Computed values

With PBEsol, we obtain for Sb2RuAlO6 in C2/m (at 12 GPa) a DOS near E_F (about ±0.2 eV) of 0.343 states/eV per atom and an electron spin polarization in an energy window around E_F of -13.22 %.
With PBEsol, we obtain for Ti2SrCaO6 in Amm2 a ρ of 4.541 g/cm3, a mean nearest-neighbour (NN) spacing of 2.012 Å, a lattice parameter a of 7.716 Å, a unit-cell parameter b of 5.479 Å, a length of lattice vector c of 5.526 Å and a mean distance between the calcium site and the 12 closest atoms of 2.739 Å.